Simulation summary

Ti4InO2S (P-6m2), on the lattice of Ti4InN2S; r²SCAN; electronic DOS in a window of about ±0.2 eV centered on the Fermi energy: 0.669 states/eV per atom
orthorhombic Cu$_2$HgGeS$_2$Te$_2$ (Fmm2), -1.6% isotropic strain within the (010) plane; r²SCAN; wavenumber of the lowest-lying optical phonon at the Brillouin zone centre (negative if imaginary): 23.20 cm^-1
orthorhombic Ta$_3$Ru$_4$Al (Cmmm); LAK; calculated band gap: 0.00 eV
Ag2SiS3 (Cc), -3% uniaxial strain along [010], other dimensions held; r²SCAN; strain energy E$_s$: 6.241 meV/atom; uniaxial normal stress (compression negative): -3.169 GPa
monoclinic Ti$_2$Pt$_2$S$_3$Se$_5$ (Pm); optB88-vdW; calculated band gap: 0.00 eV
monoclinic Ga$_4$AlAs$_3$N$_2$ (C2), at 8 GPa; PET-OMAD-S (machine-learned potential); mean atomic volume: 15.9 Å³/atom
LaPt2Cu (Cmmm); PBEsol; ρ$_{calc}$: 13.84 g/cm3; mean nearest-neighbor separation: 2.918 angstrom; average distance from Cu to its 12 nearest neighbors: 2.930 angstrom
monoclinic aluminum niobate (P2/c), +1% isotropic strain within the (100) plane; r²SCAN; strain energy E$_s$: 1.916 meV/atom; half-trace of the in-plane stress tensor (compression negative): 3.069 GPa